Computed values

According to r2SCAN-D4//PBE0-D3(BJ), the gas-phase reaction Cu(hfac)(NH3) → Cu(hfac) + NH3 (hfac: hexafluoroacetylacetonato) (remark: this method missed its lab check) has a bond strength as the dissociation enthalpy at T = 298 K of 149.4 kJ mol⁻¹.